A C atom (bonded to 3 H and C; one of 4 alike) of intact adsorbed Si(OEt)4 on clean Si(100)-p(2×2) surface with asymmetric dimers (adsorbed at an areal density of 0.85/nm²) was studied in PBEsol ΔSCF on r2SCAN+rVV10 geometries (remark: its lab check passed, but had no case like this; at best metastable, as a reacted form is lower), where its core-level C 1s binding energy (from the vacuum level of the adsorbate-free surface, calibrated to one measured line) equals 290.10 eV. A C atom (in C4H12NSi; bonded to 3 H and Si; C-Si 1.84 Å) of the adsorbed product of the step SiMe2(NMe2)2 → SiMe2(NMe2)* + NMe2* on bare α-Al2O3(0001) (coverage 0.73 per nm²) was studied in PBEsol ΔSCF on r2SCAN+rVV10 geometries (remark: its lab check passed, but had no case like this; the product may have lower forms), where its core-level C 1s binding energy (from the vacuum level of the adsorbate-free surface, calibrated to one measured line) equals 288.64 eV. Within PBEsol ΔSCF on r2SCAN+rVV10 geometries, a C atom (bonded to 3 H and Pt; one of 3 alike) of intact adsorbed Pt(MeCp)Me3 on pristine TiN(100) (adsorbed at an areal density of 0.86/nm²) (remark: its lab check passed, but had no case like this; partly dissociated, with a bond stretched by over 18%) is found to have a core-level C 1s binding energy (from the Fermi level, calibrated to one measured line) of 283.94 eV. Within HSE06 ΔSCF on r2SCAN+rVV10 geometries, a C atom (in C2H5S; bonded to 3 H and C) of the adsorbed product of the step OH* + EtSH → SEt* + H2O on hydroxylated (111) surface of bixbyite-type Y₂O₃ with a bridging OH coverage of 3.1 nm⁻² (adsorbed at an areal density of 0.52/nm²) (remark: its lab check passed, but had no case like this; the product may have lower forms) is found to have a core-level C 1s binding energy (from the vacuum level of the adsorbate-free surface, calibrated to one measured line) of 289.42 eV. A C atom (bonded to H and 2 C; the highest in binding energy of 3 such; one of 2 alike) of gaseous toluene (isolated molecule) was studied in r2SCAN ΔSCF on r2SCAN+rVV10 geometries, where its core-level C 1s binding energy (from the vacuum level, calibrated to one measured line) equals 290.15 eV, its core-level C 1s binding-energy shift (relative to C bonded to 4 H in gaseous CH4) equals -0.69 eV, its initial-state part of the C 1s shift (relative to C bonded to 4 H in gaseous CH4) equals 0.65 eV and its final-state (screening) part of the C 1s shift (relative to C bonded to 4 H in gaseous CH4) equals -1.34 eV. Within PBEsol ΔSCF on r2SCAN+rVV10 geometries, a C atom (in C16H41HfN4; bonded to 3 H and C; 3.0 Å above the adsorbate-free surface's top heavy atom; one of 7 alike) of reacted Hf(NEt2)4 (turned into C16H41HfN4 (with H from the slab, on O)) on α-cristobalite SiO₂(101) surface with 4.9 single silanol groups per nm² (adsorbed at an areal density of 0.61/nm²) (remark: its lab check passed, but had no case like this; other products may be lower) is found to have a core-level C 1s binding energy (from the vacuum level of the adsorbate-free surface, calibrated to one measured line) of 289.76 eV. A C atom (bonded to 2 F and C, and to Ir of the surface; one of 2 alike) of intact adsorbed hexafluorobutadiene on uncovered (111) face of iridium (adsorbed at an areal density of 0.98/nm²) was studied in RPBE ΔSCF on r2SCAN+rVV10 geometries (remark: its lab check passed, but had no case like this), where its core-level C 1s binding energy (from the Fermi level, calibrated to one measured line) equals 287.17 eV. Within HSE06 ΔSCF on r2SCAN+rVV10 geometries, a C atom (in C2H6Al; bonded to 3 H and Al; one of 2 alike) of reacted AlMe3 (split into C2H6Al (on Ge) and CH3 (on Ge)) on clean Ge(100)-p(2×2) surface with asymmetric dimers (adsorbed at an areal density of 0.78/nm²) (remark: its lab check passed, but had no case like this; other products may be lower) is found to have a core-level C 1s binding energy (from the vacuum level of the adsorbate-free surface, calibrated to one measured line) of 288.45 eV.